Relaxed structures from a DFT study of As on O's site at the threading mixed (a+c) dislocation in ZnO (P63mc)

They can include metastable forms and reference structures, such as a clean host or a free molecule. Learned potentials proposed many of the starting structures, and made any amorphous part.

The host after the guest has left (336 O and 336 Zn atoms), relaxed in r2SCAN:
672
Lattice="19.4025 -19.5811 2.2742 19.1206 19.5811 -3.3933 0 0 10.4225" pbc="T T T"
O 13.791 12.258 -2.135
O 23.567 12.136 -1.97
O 21.907 9.309 -1.946
O 17.1 12.109 -1.945
O 20.36 12.106 -1.893
O 15.689 14.983 -1.863
Zn 28.359 7.521 -1.759
O 18.96 14.904 -1.772
O 22.169 14.931 -1.787
Zn 13.808 10.289 -1.611
Zn 26.734 10.271 -1.602
O 20.893 17.725 -1.564
Zn 15.411 7.356 -1.487
O 17.685 17.733 -1.538
Zn 26.89 4.764 -1.375
Zn 25.16 7.501 -1.423
Zn 17.029 10.202 -1.38
Zn 23.524 10.27 -1.373
Zn 15.463 13.052 -1.377
Zn 25.193 13.073 -1.386
Zn 18.696 7.418 -1.292
Zn 21.954 7.465 -1.272
Zn 20.289 10.228 -1.302
Zn 21.975 13.045 -1.254
Zn 23.73 4.702 -1.153
Zn 18.732 13.005 -1.248
Zn 20.512 4.673 -1.103
Zn 17.385 15.826 -1.096
Zn 20.573 15.834 -1.078
Zn 28.868 2.126 -1.045
Zn 35.744 0.912 -0.944
Zn 32.56 1.239 -0.939
Zn 25.715 1.961 -0.933
Zn 30.616 -0.464 -0.779
Zn 19.348 1.913 -0.824
Zn 22.539 1.918 -0.845
Zn 19.313 18.637 -0.837
Zn 27.543 -0.727 -0.597
O 32.905 4.763 -0.647
Zn 24.473 -0.866 -0.548
O 8.455 1.949 -0.499
O 11.656 1.893 -0.522
Zn 34.59 3.733 -0.405
O 7.218 4.711 -0.267
Zn 26.481 -3.623 -0.157
Zn 13.013 0.566 -0.211
O 10.551 4.627 -0.107
O 9.027 7.476 -0.06
Zn 6.852 0.942 0.033
Zn 10.033 0.886 0.013
O 29.893 4.777 0.049
Zn 3.653 0.929 0.06
O 10.697 10.312 0.093
Zn 28.342 -6.413 0.187
Zn 17.032 -3.734 0.153
O 12.306 7.382 0.199
O 28.275 7.545 0.206
Zn 5.583 3.742 0.267
Zn 8.834 3.719 0.326
O 13.958 4.403 0.367
O 13.882 10.278 0.381
O 26.669 10.309 0.365
Zn 12.128 3.575 0.529
Zn 31.583 3.966 0.457
Zn 7.359 6.542 0.457
O 15.476 7.352 0.51
O 25.126 7.497 0.545
O 26.861 4.719 0.593
Zn 10.594 6.465 0.629
Zn 29.949 6.651 0.63
O 17.066 10.222 0.607
O 23.491 10.294 0.6
O 15.538 13.106 0.611
O 25.132 13.127 0.587
Zn 15.585 -6.56 0.694
Zn 31.509 -6.396 0.679
O 12.359 -4.711 0.651
O 30.894 -4.276 0.661
O 33.888 -1.665 0.725
O 18.724 7.404 0.693
O 21.953 7.454 0.704
O 20.289 10.248 0.677
O 18.74 13.06 0.735
O 21.946 13.092 0.723
O 10.754 -7.473 0.812
O 17.25 4.548 0.784
O 23.742 4.659 0.821
Zn 12.234 9.265 0.839
Zn 28.341 9.401 0.822
O 28.968 1.976 0.922
O 20.533 4.627 0.881
O 17.323 15.889 0.887
O 20.528 15.895 0.902
Zn 14.016 -9.334 0.953
O 35.754 1.049 1.045
O 32.564 1.374 1.025
O 25.782 1.871 1.047
Zn 13.828 6.319 0.961
Zn 14.057 -3.894 1.055
O 30.645 -0.571 1.144
O 22.58 1.856 1.136
Zn 26.78 6.612 1.083
Zn 15.418 9.24 1.118
Zn 25.132 9.364 1.139
Zn 13.872 12.128 1.054
O 19.264 18.698 1.139
O 7.599 -7.452 1.199
Zn 12.434 -6.572 1.232
O 9.308 -4.678 1.224
O 16.168 1.719 1.187
O 19.375 1.835 1.161
Zn 28.49 3.855 1.162
Zn 33.829 -3.484 1.283
O 27.655 -0.889 1.346
Zn 17.084 6.465 1.273
Zn 23.585 6.551 1.324
Zn 18.674 9.289 1.282
Zn 21.921 9.331 1.291
Zn 17.111 12.078 1.272
Zn 20.361 12.101 1.338
Zn 23.58 12.138 1.269
Zn 10.828 -9.323 1.412
O 24.538 -0.945 1.432
Zn 15.582 3.625 1.367
Zn 20.353 6.526 1.384
Zn 15.718 14.879 1.431
O 6.218 -4.625 1.49
O 11.332 -1.939 1.526
O 21.34 -0.954 1.486
Zn 35.573 -0.855 1.473
Zn 25.364 3.76 1.462
Zn 18.939 14.88 1.468
Zn 22.154 14.911 1.451
O 14.922 -1.383 1.554
O 18.122 -1.017 1.557
Zn 32.514 -0.605 1.586
Zn 18.901 3.729 1.557
Zn 22.16 3.745 1.572
O 34.521 3.88 1.551
Zn 9.26 -6.561 1.716
O 8.173 -1.812 1.673
O 12.971 0.591 1.744
Zn 17.684 17.675 1.695
Zn 20.878 17.689 1.671
Zn 10.957 -3.829 1.776
O 23.375 -3.739 1.781
O 26.686 -3.726 1.84
O 4.976 -1.822 1.777
Zn 24.203 0.965 1.834
Zn 27.438 1.042 1.763
Zn 30.694 1.53 1.782
O 20.147 -3.752 1.862
Zn 29.348 -1.701 1.936
Zn 17.824 0.91 1.928
Zn 20.993 0.954 1.89
Zn 34.213 1.973 1.873
O 23.352 -14.873 1.982
O 21.915 -6.537 2.037
O 25.165 -6.517 2.006
O 30.283 -3.796 1.984
O 3.676 0.973 2.04
O 6.881 0.994 2.012
O 10.051 0.962 1.984
O 20.129 -14.882 2.062
O 21.898 -12.104 2.131
O 25.147 -12.085 2.104
O 23.575 -9.311 2.114
O 16.976 -3.876 2.113
Zn 7.838 -3.702 2.107
Zn 14.855 0.634 2.11
O 20.343 -9.336 2.221
O 26.842 -9.283 2.169
O 18.703 -6.584 2.234
O 28.454 -6.438 2.183
Zn 22.955 -1.84 2.198
Zn 26.143 -1.823 2.176
O 16.956 -14.839 2.265
O 18.685 -12.092 2.304
Zn 4.655 -3.709 2.259
Zn 19.765 -1.851 2.27
Zn 13.049 -1.444 2.349
O 31.384 3.672 2.317
O 5.607 3.789 2.251
O 8.876 3.788 2.315
Zn 19.848 -18.682 2.385
Zn 16.587 -1.967 2.376
Zn 9.833 -0.962 2.359
O 7.38 6.582 2.438
O 17.121 -9.322 2.498
Zn 21.78 -4.636 2.524
Zn 25.011 -4.613 2.488
Zn 3.384 -0.924 2.513
Zn 6.599 -0.909 2.452
O 12.21 3.679 2.533
Zn 21.764 -15.867 2.573
O 15.487 -12.07 2.644
O 31.72 -6.38 2.644
Zn 33.054 4.679 2.592
O 10.636 6.504 2.616
O 29.861 6.553 2.596
Zn 18.576 -15.89 2.693
Zn 23.534 -13.046 2.699
Zn 23.551 -7.426 2.682
Zn 26.786 -7.389 2.726
O 15.498 -6.537 2.658
Zn 18.642 -4.684 2.71
Zn 28.334 -4.53 2.651
Zn 11.736 1.746 2.697
Zn 5.287 1.893 2.731
Zn 8.496 1.881 2.734
Zn 20.324 -13.066 2.795
Zn 21.987 -10.254 2.787
Zn 25.204 -10.223 2.751
Zn 20.36 -7.463 2.801
Zn 2.082 1.868 2.768
O 12.281 9.273 2.836
O 28.269 9.339 2.788
Zn 28.434 -10.237 2.865
O 13.926 -9.295 2.918
O 13.858 -3.656 2.913
Zn 17.15 -13.045 3.044
Zn 18.785 -10.252 2.977
Zn 30.015 -7.395 2.991
Zn 7.236 4.679 2.958
O 13.884 6.319 2.964
O 13.905 12.152 3.047
O 12.317 -12.037 3.117
Zn 17.174 -7.457 3.099
O 28.367 3.691 3.133
Zn 10.535 4.579 3.105
O 26.709 6.527 3.052
O 15.458 9.232 3.113
O 25.092 9.325 3.107
O 12.341 -6.494 3.199
Zn 15.513 -4.649 3.206
O 33.521 -3.584 3.159
Zn 9 7.462 3.16
O 23.569 12.135 3.241
Zn 15.6 -10.233 3.326
Zn 31.799 -4.537 3.312
Zn 30.03 4.726 3.261
O 17.119 6.428 3.262
O 23.547 6.494 3.297
O 18.691 9.275 3.264
O 21.91 9.307 3.265
Zn 10.645 10.279 3.327
O 17.126 12.097 3.263
O 20.367 12.108 3.317
O 10.741 -9.268 3.379
O 35.517 -0.834 3.444
O 15.648 3.545 3.373
O 25.294 3.67 3.434
O 20.351 6.483 3.363
Zn 12.244 7.358 3.408
Zn 28.36 7.508 3.445
O 22.161 14.934 3.427
O 15.678 14.957 3.404
Zn 13.993 -12.984 3.482
O 32.486 -0.609 3.529
O 18.911 3.661 3.546
Zn 13.844 4.397 3.549
O 18.936 14.915 3.452
Zn 14.014 -7.452 3.566
O 22.128 3.672 3.552
Zn 13.83 10.238 3.624
Zn 26.737 10.266 3.607
O 9.172 -6.491 3.683
O 10.814 -3.695 3.739
O 27.363 0.929 3.742
O 30.586 1.239 3.738
Zn 15.419 7.335 3.728
O 17.68 17.727 3.677
O 20.89 17.726 3.652
Zn 12.417 -10.198 3.781
O 29.224 -1.927 3.848
O 24.141 0.879 3.814
Zn 26.891 4.748 3.839
Zn 25.164 7.494 3.788
Zn 17.039 10.193 3.832
Zn 23.527 10.268 3.838
Zn 25.196 13.071 3.825
Zn 12.523 -4.661 3.9
O 17.784 0.836 3.904
O 20.951 0.874 3.868
O 34.179 2.078 3.854
Zn 18.701 7.413 3.92
Zn 21.958 7.462 3.939
Zn 20.293 10.228 3.91
Zn 15.494 13.024 3.867
Zn 33.899 -1.785 4.032
Zn 17.214 4.599 3.997
Zn 18.741 13.011 3.966
Zn 21.979 13.046 3.959
Zn 10.851 -7.434 4.058
O 7.746 -3.622 4.078
O 26.103 -1.909 4.147
O 14.777 0.579 4.068
Zn 20.517 4.669 4.108
Zn 23.737 4.693 4.057
Zn 17.329 15.83 4.133
Zn 20.558 15.835 4.134
O 4.592 -3.645 4.234
O 19.716 -1.928 4.247
O 22.913 -1.915 4.175
Zn 28.905 2.085 4.175
O 12.965 -1.315 4.311
O 9.742 -0.871 4.345
Zn 30.659 -0.678 4.274
Zn 35.752 0.933 4.286
Zn 32.493 1.261 4.297
Zn 25.743 1.931 4.274
O 19.861 -18.624 4.368
Zn 7.643 -7.443 4.445
O 16.591 -2.095 4.351
O 6.525 -0.835 4.431
Zn 16.153 1.856 4.399
Zn 19.356 1.908 4.388
Zn 22.553 1.911 4.364
Zn 19.302 18.632 4.376
Zn 9.341 -4.708 4.473
O 21.724 -4.681 4.498
O 24.99 -4.657 4.469
O 3.327 -0.86 4.491
Zn 27.702 -0.847 4.548
O 32.965 4.857 4.538
O 21.774 -15.82 4.552
O 18.569 -15.814 4.668
O 23.538 -13.009 4.676
O 25.212 -10.201 4.73
O 23.531 -7.435 4.66
O 26.818 -7.382 4.712
O 18.546 -4.746 4.676
Zn 6.214 -4.647 4.732
O 28.427 -4.519 4.663
Zn 21.321 -0.882 4.713
Zn 24.51 -0.871 4.669
O 2.028 1.92 4.745
O 5.241 1.946 4.709
O 8.458 1.947 4.713
O 11.659 1.891 4.689
O 20.305 -13.024 4.769
O 21.963 -10.236 4.76
O 20.301 -7.475 4.77
Zn 11.254 -2.066 4.769
Zn 14.895 -1.297 4.788
Zn 18.109 -0.905 4.781
Zn 34.598 3.767 4.789
O 18.733 -10.238 4.945
O 28.463 -10.218 4.851
Zn 8.139 -1.866 4.905
O 7.22 4.706 4.944
O 17.1 -12.992 5.009
O 30.083 -7.401 4.973
Zn 23.351 -3.677 4.991
Zn 26.616 -3.653 4.985
Zn 4.952 -1.859 5.01
Zn 13.017 0.564 5.001
Zn 18.295 -17.709 5.13
O 17.081 -7.492 5.065
Zn 20.149 -3.671 5.09
O 10.553 4.624 5.104
Zn 23.396 -14.901 5.214
Zn 25.146 -6.47 5.246
O 15.355 -4.758 5.16
Zn 6.855 0.941 5.245
Zn 10.036 0.884 5.224
O 29.834 4.835 5.228
O 9.026 7.465 5.151
Zn 20.204 -14.913 5.3
Zn 25.156 -12.085 5.331
O 15.517 -10.248 5.291
Zn 23.584 -9.284 5.345
Zn 21.923 -6.482 5.271
O 31.725 -4.457 5.333
Zn 29.992 -3.371 5.295
Zn 3.656 0.928 5.272
O 10.688 10.29 5.319
O 13.893 -13.019 5.444
Zn 21.94 -12.105 5.369
Zn 26.822 -9.259 5.381
Zn 28.412 -6.408 5.362
Zn 17.04 -3.737 5.362
O 12.308 7.378 5.41
O 28.25 7.572 5.41
Zn 17.075 -14.879 5.518
Zn 18.763 -12.099 5.549
Zn 20.385 -9.307 5.462
O 13.905 -7.501 5.53
Zn 18.744 -6.525 5.477
Zn 5.585 3.739 5.479
Zn 8.836 3.717 5.538
Zn 31.585 4.231 5.616
O 13.96 4.403 5.579
O 13.871 10.293 5.618
O 26.66 10.32 5.575
O 12.326 -10.248 5.746
Zn 17.193 -9.325 5.74
Zn 31.638 -6.467 5.731
Zn 12.13 3.573 5.741
Zn 7.357 6.536 5.668
O 15.475 7.357 5.726
O 26.852 4.728 5.805
Zn 10.595 6.462 5.84
Zn 29.924 6.701 5.839
O 25.119 7.503 5.756
O 17.062 10.229 5.819
O 23.487 10.298 5.811
O 25.126 13.132 5.798
Zn 15.584 -12.107 5.879
Zn 15.589 -6.564 5.905
O 12.357 -4.715 5.861
O 18.722 7.408 5.905
O 21.95 7.458 5.914
O 20.286 10.251 5.889
O 15.5 13.094 5.851
O 18.727 13.058 5.948
O 21.94 13.094 5.936
O 10.753 -7.476 6.023
O 33.885 -1.743 6.002
O 30.748 -1.534 6.045
O 17.25 4.551 5.997
O 23.739 4.663 6.03
Zn 28.333 9.421 6.036
O 20.532 4.631 6.092
Zn 12.231 9.259 6.054
O 17.267 15.883 6.115
O 20.507 15.893 6.114
Zn 14.014 -9.338 6.162
Zn 33.458 -3.642 6.18
O 29.031 1.982 6.155
Zn 13.828 6.319 6.175
Zn 14.059 -3.906 6.262
O 35.74 0.999 6.267
O 32.467 1.2 6.286
O 22.584 1.861 6.346
O 25.794 1.879 6.254
Zn 26.773 6.619 6.296
Zn 15.414 9.25 6.329
Zn 25.128 9.368 6.349
Zn 13.803 12.164 6.284
Zn 12.423 -12.088 6.368
O 7.601 -7.456 6.41
Zn 12.433 -6.576 6.442
O 9.307 -4.679 6.435
O 16.168 1.722 6.398
O 19.377 1.839 6.372
Zn 28.486 3.869 6.36
O 19.235 18.692 6.354
O 27.716 -0.886 6.535
Zn 17.082 6.469 6.485
Zn 23.581 6.554 6.534
Zn 18.67 9.294 6.492
Zn 21.917 9.334 6.501
Zn 17.091 12.088 6.487
Zn 20.351 12.105 6.549
Zn 23.575 12.142 6.481
Zn 15.577 14.932 6.549
Zn 10.824 -9.326 6.621
O 24.54 -0.93 6.647
Zn 15.582 3.626 6.578
Zn 20.351 6.529 6.595
O 6.215 -4.625 6.702
O 11.333 -1.94 6.737
O 21.34 -0.947 6.695
Zn 35.533 -0.916 6.709
Zn 25.359 3.764 6.668
O 34.498 3.83 6.745
Zn 18.901 14.886 6.664
Zn 22.139 14.916 6.659
O 14.924 -1.374 6.766
O 18.123 -1.012 6.768
Zn 32.364 -0.751 6.784
Zn 18.9 3.732 6.768
Zn 22.158 3.748 6.782
Zn 9.26 -6.562 6.927
O 8.173 -1.813 6.885
Zn 27.456 1.043 6.93
Zn 17.642 17.673 6.898
Zn 20.859 17.689 6.877
Zn 10.958 -3.83 6.988
O 23.341 -3.733 6.975
O 26.572 -3.724 6.973
O 4.975 -1.822 6.99
O 12.97 0.593 6.956
Zn 24.21 0.977 7.044
Zn 34.166 1.912 7.024
O 18.229 -17.653 7.107
O 20.137 -3.746 7.068
Zn 17.824 0.913 7.138
Zn 20.996 0.959 7.098
Zn 30.78 1.882 7.057
O 23.354 -14.878 7.191
O 21.91 -6.535 7.247
O 25.152 -6.522 7.228
O 6.88 0.994 7.223
O 10.051 0.962 7.196
O 20.138 -14.879 7.272
O 21.901 -12.105 7.341
O 25.143 -12.1 7.311
O 23.571 -9.316 7.322
O 28.402 -6.554 7.348
O 16.973 -3.871 7.323
Zn 7.838 -3.702 7.318
Zn 26.152 -1.813 7.347
Zn 29.305 -1.71 7.308
Zn 14.855 0.637 7.322
O 3.672 0.972 7.253
O 20.346 -9.332 7.431
O 26.823 -9.323 7.366
O 18.705 -6.576 7.443
Zn 22.954 -1.836 7.4
O 31.386 3.783 7.441
O 16.98 -14.824 7.482
O 18.697 -12.083 7.515
Zn 4.651 -3.71 7.47
Zn 19.765 -1.846 7.479
O 5.605 3.788 7.463
O 8.877 3.789 7.527
Zn 19.851 -18.678 7.599
O 29.846 -3.746 7.603
Zn 16.588 -1.962 7.585
Zn 13.052 -1.448 7.558
Zn 9.834 -0.963 7.57
O 17.132 -9.305 7.706
O 31.672 -6.42 7.748
Zn 21.761 -4.634 7.734
Zn 24.948 -4.613 7.703
Zn 3.382 -0.924 7.726
Zn 6.598 -0.909 7.664
O 12.21 3.681 7.745
O 7.379 6.581 7.65
Zn 21.768 -15.869 7.785
O 15.517 -12.033 7.843
Zn 28.079 -4.683 7.763
Zn 33.106 4.673 7.835
O 10.637 6.509 7.828
O 29.861 6.577 7.803
Zn 18.589 -15.884 7.911
Zn 23.532 -13.054 7.911
Zn 23.536 -7.435 7.894
O 15.499 -6.529 7.87
Zn 18.637 -4.678 7.922
Zn 31.594 -4.49 7.883
Zn 11.736 1.747 7.909
Zn 5.285 1.892 7.942
Zn 8.496 1.882 7.945
Zn 20.328 -13.065 8.008
Zn 21.984 -10.256 7.999
Zn 25.188 -10.244 7.963
Zn 20.357 -7.461 8.014
Zn 26.745 -7.448 7.951
Zn 2.075 1.864 7.979
O 12.269 9.291 8.05
O 28.268 9.35 8.001
Zn 28.422 -10.249 8.078
O 13.929 -9.286 8.128
O 13.854 -3.65 8.117
Zn 18.789 -10.245 8.189
Zn 29.995 -7.401 8.187
Zn 7.236 4.678 8.17
O 13.879 6.329 8.177
Zn 17.162 -13.029 8.257
O 12.32 -12.022 8.336
Zn 17.178 -7.444 8.312
O 33.322 -3.653 8.252
O 28.385 3.741 8.328
Zn 10.536 4.582 8.316
O 26.709 6.543 8.264
O 15.435 9.262 8.324
O 25.09 9.33 8.318
O 12.34 -6.488 8.411
Zn 15.511 -4.641 8.417
Zn 9 7.462 8.371
Zn 15.614 -10.203 8.539
Zn 30.042 4.775 8.513
O 17.11 6.44 8.474
O 23.543 6.501 8.507
O 18.68 9.282 8.476
Zn 10.632 10.306 8.519
O 10.736 -9.258 8.588
O 15.646 3.551 8.583
O 25.291 3.692 8.64
O 20.345 6.488 8.574
Zn 12.241 7.372 8.62
Zn 14.03 -12.904 8.705
O 35.439 -0.872 8.681
O 32.364 -0.637 8.739
Zn 14.014 -7.442 8.777
O 18.905 3.667 8.757
O 22.124 3.678 8.763
Zn 13.843 4.404 8.76
O 9.169 -6.486 8.895
O 27.33 0.986 8.91
O 30.626 1.41 8.946
Zn 12.416 -10.177 8.99
O 10.813 -3.693 8.951
O 24.128 0.89 9.026
O 34.21 2.073 9.003
Zn 12.524 -4.655 9.112
Zn 33.78 -1.87 9.144
O 17.779 0.84 9.114
O 20.941 0.879 9.077
O 29.18 -1.666 9.248
Zn 17.209 4.608 9.206
Zn 10.849 -7.425 9.27
O 7.742 -3.62 9.289
O 26.062 -1.903 9.329
O 14.774 0.583 9.281
O 4.583 -3.643 9.446
O 22.885 -1.914 9.38
O 19.704 -1.927 9.457
O 12.962 -1.313 9.521
O 19.853 -18.628 9.58
O 16.586 -2.094 9.561
O 9.738 -0.87 9.556
O 6.519 -0.834 9.643
Zn 16.15 1.861 9.61
Zn 7.638 -7.434 9.657
Zn 9.338 -4.704 9.684
O 21.691 -4.688 9.709
O 24.91 -4.659 9.686
Zn 29.663 -3.494 9.727
O 3.315 -0.861 9.704
O 21.768 -15.823 9.765
O 28.091 -4.633 9.777
O 18.559 -15.831 9.886
O 23.531 -13.016 9.888
O 25.197 -10.217 9.943
O 23.509 -7.448 9.87
O 26.777 -7.422 9.936
O 18.532 -4.749 9.889
Zn 6.207 -4.642 9.943
Zn 21.303 -0.875 9.926
O 5.238 1.948 9.92
O 20.297 -13.033 9.982
O 21.954 -10.243 9.973
O 20.289 -7.483 9.983
Zn 11.251 -2.063 9.98
Zn 14.892 -1.294 9.998
Zn 18.1 -0.9 9.993
O 2.024 1.92 9.957
O 28.456 -10.217 10.066
Zn 8.134 -1.864 10.117
O 17.089 -13.014 10.223
O 18.724 -10.248 10.158
O 30.047 -7.351 10.19
Zn 23.295 -3.668 10.219
Zn 4.943 -1.857 10.221
Zn 18.274 -17.728 10.342
O 17.075 -7.496 10.278
Zn 20.127 -3.667 10.306
Zn 23.391 -14.908 10.427
Zn 25.121 -6.475 10.446
O 15.347 -4.754 10.372
Zn 20.194 -14.922 10.513
Zn 25.15 -12.097 10.546
O 15.515 -10.255 10.504
Zn 21.909 -6.487 10.484
Zn 21.933 -12.112 10.581
Zn 23.575 -9.292 10.56
Zn 26.804 -9.285 10.606
Zn 17.052 -14.907 10.722
O 13.9 -13.031 10.663
Zn 20.377 -9.315 10.675
O 13.903 -7.499 10.74
Zn 18.737 -6.527 10.691
Zn 18.752 -12.111 10.76
O 12.328 -10.242 10.954
Zn 17.191 -9.327 10.955
Zn 15.591 -12.109 11.105
Zn 12.432 -12.079 11.576
O 18.225 -17.665 12.317
